DFT results

## trigonal BaSrSeSO8 (#156)
DFT-LDA results
remark: doubtful: it includes the strain energy of another functional's geometry
excess enthalpy over a mechanical mixture of P-3m1 BaSrS2O8 and P-3m1 BaSrSe2O8: 5.254 meV per atom